DFT results

Pt9Ag5Au (space group Cm); SOGGA (remark: doubtful: it includes the strain energy of another functional's geometry); alloy formation enthalpy from the R-3m parent compounds Pt3Au2 and Pt3Ag2 -4.745 meV/atom